DFT results

We ran ωB97M-V/SMD//B3LYP-D4 on the third intermediate in the aqueous cleavage of the Si-Si bond of SiHF2-SiH3 (a cluster model of silicon) by HF2⁻ with NH4⁺ (3 further explicit waters, etchant at 1 mol/L, its parts already together, associative path; at this point: with the bond broken and a new group on the center) and found that its intrinsic atomic orbital charge on the central Si is 1.80 e and its intrinsic atomic orbital charge on the leaving Si is -0.25 e.